DFT results

At the r²SCAN+U level, V₂Co₂SrO₈ (I4₁cd) (at 300 K) shows a cubic force at classical thermal amplitudes (% of harmonic) of 15, a 4ph percentage of the scattering rate of heat-carrying modes of 10 and a coherences' conductivity κC as a percentage of total lattice thermal conductivity of 39.